tetragonal MgCd₂ZnTe₄ (space group I4̄) was studied in HSE06, where its calculated band-gap energy equals 2.06 eV.

Within DD-RSH-CAM with spin-orbit coupling, tetragonal KLiTe (space group P4/nmm) is found to have a calculated band-gap energy of 3.87 eV.